DFT results

Calculations on K₄SeSO₆ [P3m1] with r²SCAN (remark: doubtful: the cell and its end members may not have kept one structure) yield a mixing enthalpy with respect to P3̄m1 K₂SO₃ and P3̄m1 K₂SeO₃ of 1.279 meV per atom.